bare Cu(111), full inhibitor layer of butylsilane (bound by SiH3(nBu) → SiC4H11* + ½ H2), 1.48 nm² cell, 6.1 molecules per nm² by r²SCAN+rVV10 (remark: a denser layer of further products may form) → diameter of the widest opening once the most weakly held molecule is removed 2.9 Å, fraction of the surface covered by the molecules' van der Waals spheres 1, diameter of the widest opening 0.0 Å, mean height of the molecules' top atoms above the surface 8.2 Å